First-principles data

According to SOGGA, ZrCuGa [Imm2] has a near-Fermi-level density of states (DOS, window half-width ≈ 0.4 eV) of 0.643 states/eV per atom. At the r²SCAN level, SrPdTe [Fdd2] shows a V/N of 27.3 A^3/atom. According to PBEsol, a neutral Mg vacancy defect (Vac_Mg) (site 1 of 2) in Mg3Pd12Al [P4/mmm] (32-atom host supercell, chemical potentials taken from the elemental phases) has a defect formation energy of 3.33 eV. According to PBEsol+DMFT, CoPd2CuO [P4/mmm] has a maximum long-time d-shell magnetic moment in the paramagnetic phase of 1.358 Bohr magnetons and a maximum short-time (τ = 0) d-shell moment of 1.686 Bohr magnetons.